DFT results

With r²SCAN, we obtain for In₂Ga₂PAs₂Sb (Pmm2) (remark: doubtful: it includes the strain energy of another functional's geometry) a formation energy referenced to the Pmm2 phases of In₄PAs₂Sb and Ga₄PAs₂Sb of 27.18 meV per atom.